{"compound": "Sc2Te3", "space_group": "P21/m", "method": "r2SCAN+rVV10", "energy separation between the two highest valence bands [eV]": 0.00}
{"compound": "NaLiCeBr6", "space_group": "P-31c", "method": "r2SCAN+rVV10 shifted to the HSE06 gap", "long-wavelength index of refraction": 1.95, "electronic contribution to the dielectric constant": 3.81, "index of refraction at 589 nm": 2.10, "optical anisotropy Δn in the long-wavelength limit": 0.028, "birefringence at a wavelength of 589 nm": 0.039, "direct optical absorption onset E_onset at 1 μm⁻¹ [eV]": 2.72}
{"compound": "C9H10BF3N3P", "space_group": "P21", "method": "r2SCAN+rVV10", "elastic stiffness constant C11 [GPa]": 12.7, "elastic stiffness constant C12 [GPa]": 10.7, "elastic stiffness constant C13 [GPa]": 8.4, "elastic stiffness constant C22 [GPa]": 24.4, "elastic stiffness constant C23 [GPa]": 13.8, "elastic stiffness constant C33 [GPa]": 23.1}
{"compound": "Ti2IrPtCu2In2", "space_group": "P-4m2", "method": "r²SCAN", "formation energy from the elements [eV atom⁻¹]": -0.5}